{"compound": "Gd3 Na1 O14 Sb2 Ti2", "space_group": "C2/m", "method": "r2SCAN shifted to the HSE06 gap", "n(0)": 2.04, "optical dielectric constant": 4.16, "refractive index at 589 nm": 2.09, "optical birefringence (λ → ∞)": 0.059, "birefringence at 589 nm": 0.066, "V-number": 31}
{"compound": "CaPtInSn", "space_group": "Cmc21", "method": "r²SCAN", "plasma energy [eV]": 4.20, "r.m.s. Fermi speed [×10⁵ m/s]": 7.49, "ρ_0λ product [×10⁻¹⁶ Ω m²]": 22.2, "ω_p,min [eV]": 3.85, "Drude plasma energy (maximum over directions) [eV]": 4.79, "ρλ along the most favorable axis [×10⁻¹⁶ Ω m²]": 17.1}